Sn<sub>3</sub>AgNi<sub>3</sub> (space group Cm), (010) facet, film thickness 10.2 Å by DFT-HSE06 → near-Fermi-level density of states (DOS, window half-width ≈ 0.2 eV) 0.426 states/eV per atom
NiAs-type TiSe, (11-20) facet, film thickness 8.4 Å by v2-sregTM → near-Fermi-level density of states (DOS, window half-width ≈ 0.2 eV) 0.848 states/eV per atom
Zr<sub>8</sub>N<sub>2</sub>O (space group C2/m), (010) facet, film thickness 11.5 Å by DFT-HSE06 → near-Fermi-level density of states (DOS, window half-width ≈ 0.2 eV) 0.496 states/eV per atom
Ti2Sn (space group Cmcm), (001) surface, 8.9 Å film by DFT-HSE06 → near-Fermi-level density of states (DOS, window half-width ≈ 0.2 eV) 0.800 states/eV per atom